Na3LiH4Se4 in P2; DFT (PBEsol) (remark: doubtful: the cell and its end members may not have kept one structure); alloy formation enthalpy from the Ama2 parent compounds LiHSe and NaHSe: 9.280 meV atom⁻¹